According to RPBE-D3//r²SCAN+rVV10, CHF3 adsorbed on α-quartz SiO2(0001) with 9.7 geminal silanols per nm² (coverage 0.70 per nm², intact) (remark: the same calculation in r2SCAN+rVV10 missed its lab check) has an adsorption energy (negative if bound) of -0.16 eV.
According to HSE06-D3//r²SCAN+rVV10, TiCl4 adsorbed on bare Si0.5Ge0.5(100), with buckled dimers (p(2×2)) (coverage 0.82 per nm², intact) (remark: the same calculation in r2SCAN+rVV10 missed its lab check; partly dissociated, with a bond stretched by over 18%; one random arrangement of the alloy; at best metastable, as a reacted form is lower in r2SCAN+rVV10) has an adsorption energy (negative if bound) of -2.10 eV.
At the RPBE-D3//r²SCAN+rVV10 level, SnCl4 on F-terminated monoclinic HfO2(-111), 18.3 F per nm² (molecularly adsorbed at 0.76 per nm²) (remark: not checked against measurements; the surface is metastable, as it has a lower form) shows an adsorption energy (negative if bound) of -0.42 eV.
According to rev-vdW-DF2, (CH3)3CNH2 adsorbed on N-terminated ε-TaN(10-11) (remark: this method missed its lab check) has an adsorption energy (negative if bound) of -1.96 eV and a formation energy (against CH4(g), NH3(g) and H2(g)) of 0.64 eV.
At the rev-vdW-DF2//r²SCAN+rVV10 level, H2S/AlN(10-10)-(NH2,H) with one NH2 on every top Al and one H on every top N (molecularly adsorbed at 1.08 per nm²) (remark: not checked against measurements; at best metastable, as a reacted form is lower in r2SCAN+rVV10) shows an adsorption energy (negative if bound) of -0.32 eV.
At the rev-vdW-DF2 level, Ta(NtBu)(NEt2)3 adsorbed on bare Ir(111) (molecularly adsorbed at 0.63 per nm²) (remark: the same calculation in r2SCAN+rVV10 missed its lab check) shows an adsorption energy (negative if bound) of -2.43 eV.
According to rev-vdW-DF2, CH3OH adsorbed on Mo(110) precovered with 6.2 Br per nm² (1.12 nm² cell) (remark: this method missed its lab check on clean surfaces) has an adsorption energy (negative if bound) of -0.82 eV and a change in adsorption energy from the clean surface (positive if weaker) of 0.02 eV.
At the optB88-vdW//rev-vdW-DF2 level, SiCl3CH3 adsorbed on Si-terminated C54-TiSi2(111) (remark: the same calculation in rev-vdW-DF2 missed its lab check) shows an adsorption energy (negative if bound) of -0.50 eV and a formation energy (against CH4(g), SiH4(g), HCl(g) and H2(g)) of -2.96 eV.
At the ωB97M-V//r²SCAN+rVV10 level, AlMe3 adsorbed on GaN(0001), with H on three in four of the top Ga atoms (molecularly adsorbed at 0.95 per nm²) (remark: not checked against measurements; the slab has an unscreened polarization field; counts from the monomer, though the vapour can be largely dimers; a bond of the surface opens) shows an adsorption energy (negative if bound) of -1.68 eV.
At the RPBE//rev-vdW-DF2 level, HF adsorbed on Al-terminated Al3Ta(110) (remark: the same calculation in rev-vdW-DF2 missed its lab check) shows an adsorption energy (negative if bound) of -0.17 eV.
At the r²SCAN+rVV10 level, benzaldehyde adsorbed on bare β-Mo2N(001) (molecularly adsorbed at 0.69 per nm²) (remark: this method missed its lab check; the surface is metastable, as it has a lower form) shows an adsorption energy (negative if bound) of -4.13 eV.
At the optB88-vdW//rev-vdW-DF2 level, Mo(N(CH3)2)4 adsorbed on Si-terminated tetragonal MoSi2(112) precovered with 3.6 N(CH3)2 per nm² (1.65 nm² cell) (remark: the same calculation in rev-vdW-DF2 missed its lab check on clean surfaces) shows an adsorption energy (negative if bound) of -0.97 eV.
At the RPBE-D3//r²SCAN+rVV10 level, clean p(2×2) Si(100) with tilted (buckled) surface dimers and adsorbed TiI4 (molecularly adsorbed at 0.85 per nm²) (remark: the same calculation in r2SCAN+rVV10 missed its lab check; at best metastable, as a reacted form is lower in r2SCAN+rVV10) shows an adsorption energy (negative if bound) of -2.29 eV.
At the RPBE//rev-vdW-DF2 level, SiCl2I2 adsorbed on Si-terminated PtSi(011) (axes b < a < c) (remark: the same calculation in rev-vdW-DF2 missed its lab check; a pose with a barely broken bond is lower; some starts fell apart, so it may be short-lived) shows an adsorption energy (negative if bound) of 0.30 eV and a formation energy (against HCl(g), SiH4(g), HI(g) and H2(g)) of -2.20 eV.
At the vdW-DF2 level, Ti(OMe)4 adsorbed on TiN(111), with a full layer of NH in the places of the next N (molecularly adsorbed at 1.08 per nm²) (remark: not checked against measurements; an idealized termination; counts from the monomer, though the vapour can be largely dimers) shows an adsorption energy (negative if bound) of -0.65 eV.
According to r²SCAN+rVV10//rev-vdW-DF2, NH3 adsorbed on Si-terminated ZrSi2(021) (axes c < a < b) (remark: the same calculation in rev-vdW-DF2 missed its lab check) has an adsorption energy (negative if bound) of -1.02 eV.
According to optB88-vdW//rev-vdW-DF2, Co(tmeda)Cl2 adsorbed on Co/Si-terminated CoSi(100) precovered with 16.6 Si per nm² (1.56 nm² cell, tmeda: tetramethylethylenediamine) (remark: the same calculation in rev-vdW-DF2 missed its lab check on clean surfaces; the surface itself rearranges; the layer rearranges into a lower form than its reference; an adsorbed state may be short-lived) has an adsorption energy (negative if bound) of -3.04 eV.
According to rev-vdW-DF2, BH3 adsorbate on a clean NiSi(010) substrate, space group Pnma (No. 62, standard setting), b shortest (molecularly adsorbed at 0.89 per nm²) (remark: not checked against measurements; may include a relaxation of the slab itself; the thin slab distorts; counts from the monomer, though the vapour can be largely dimers; the surface is metastable, as it has a lower form) has an adsorption energy (negative if bound) of -1.77 eV.
At the r²SCAN+rVV10 level, Hf(OEt)4 adsorbed on hydroxylated monoclinic ZrO2(-111), with 4.5 bridging OH per nm² (molecularly adsorbed at 0.56 per nm²) (remark: not checked against measurements; counts from the monomer, though the vapour can be largely dimers; a bond of the surface opens) shows an adsorption energy (negative if bound) of -4.26 eV.
According to RPBE//rev-vdW-DF2, Al(CH3)F2* on Al-terminated RuAl(100) (remark: the same calculation in rev-vdW-DF2 missed its lab check) has an adsorption energy (negative if bound) of -1.75 eV and a formation energy (against Al(s), CH4(g), HF(g) and H2(g)) of -3.63 eV.
At the r²SCAN+rVV10//rev-vdW-DF2 level, C2H2 adsorbed on Al/Ni-terminated NiAl(110) precovered with 3.2 I per nm² (0.94 nm² cell) (remark: the same calculation in rev-vdW-DF2 missed its lab check on clean surfaces) shows an adsorption energy (negative if bound) of -2.58 eV and a change in adsorption energy from the clean surface (positive if weaker) of -0.12 eV.
At the r²SCAN+rVV10 level, Hf(OiPr)4 adsorbed on β-Si3N4(0001) with 6.0 NH2 and 6.0 NH per nm² (coverage 0.67 per nm², intact) (remark: not checked against measurements; counts from the monomer, though the vapour can be largely dimers) shows an adsorption energy (negative if bound) of -1.47 eV.
At the r²SCAN+rVV10 level, hydrogen adatom on a clean aluminum (111) surface (surface coverage 0.91 /nm²) (remark: this method missed its lab check) shows an adsorption energy (negative if bound) of -2.15 eV and an adsorption energy (against half a free H2 molecule) of 0.19 eV.
At the optB88-vdW//rev-vdW-DF2 level, SiCl3F* on Si-terminated Mo3Si(110) (remark: the same calculation in rev-vdW-DF2 missed its lab check) shows an adsorption energy (negative if bound) of -0.52 eV and a formation energy (against HF(g), SiH4(g), HCl(g) and H2(g)) of -4.28 eV.
At the RPBE-D3//r²SCAN+rVV10 level, EtSH adsorbed on bare hexagonal La2O3(0001) (molecularly adsorbed at 0.83 per nm²) (remark: not checked against measurements; at best metastable, as a reacted form is lower in r2SCAN+rVV10) shows an adsorption energy (negative if bound) of -0.53 eV.
According to rev-vdW-DF2, CH3NH2 adsorbed at the Si-terminated (011) face of MnP-structured RhSi, with axes b < a < c (remark: this method missed its lab check) has an adsorption energy (negative if bound) of -1.45 eV and a formation energy (against CH4(g), NH3(g) and H2(g)) of -0.41 eV.
At the HSE06-D3//r²SCAN+rVV10 level, Zr(NEtMe)4 adsorbed on bare bixbyite In2O3(111) (molecularly adsorbed at 0.56 per nm²) (remark: not checked against measurements) shows an adsorption energy (negative if bound) of -3.36 eV.
According to RPBE-D3//r²SCAN+rVV10, EtI adsorbed on diamond(100)-(2×1), with one H on each dimer atom (molecularly adsorbed at 0.99 per nm²) (remark: not checked against measurements) has an adsorption energy (negative if bound) of -0.36 eV.
According to HSE06-D3//r²SCAN+rVV10, H2 on bare wurtzite-structured ZnO(10-10) (molecularly adsorbed at 0.75 per nm²) has an adsorption energy (negative if bound) of -0.20 eV.
According to r²SCAN+rVV10, O2 adsorbed on hydroxylated α-Al2O3(0001), with 15.3 bridging OH per nm² (coverage 0.73 per nm², intact) (remark: not checked against measurements) has an adsorption energy (negative if bound) of -0.15 eV.
According to RPBE-D3//r²SCAN+rVV10, ClF3/anatase-TiO2(101), clean surface (molecularly adsorbed at 0.86 per nm²) (remark: not checked against measurements; at best metastable, as a reacted form is lower in r2SCAN+rVV10) has an adsorption energy (negative if bound) of -0.71 eV.
According to RPA@PBEsol//r²SCAN+rVV10, SiCl4 adsorbed on 4H-SiC(0001), with one OH on each top Si atom (coverage 1.02 per nm², intact) (remark: not checked against measurements; an idealized termination) has an adsorption energy (negative if bound) of -0.26 eV.